r²SCAN+rVV10 run on trigonal ScAgTe2 (P3m1) finished: density = 5.89 g/cm³, cohesive energy = 3.98 eV/atom
r2SCAN run on orthorhombic Cu3LiK2S4 (C222) finished: density = 3.47 g/cm³, cohesive energy = 3.53 eV/atom, states at Fermi level = 0.74 per eV per atom
r²SCAN+rVV10 run on tetragonal HgCuTlSe2 (I-4m2) finished: formation energy = -0.20 eV per atom
PBE run on tetragonal NiYBN (P4/nmm) finished: density = 6.22 g/cm³, energy above competing phases = -20 meV/atom, cohesive energy = 6.21 eV/atom, states at Fermi level = 0.39 per eV per atom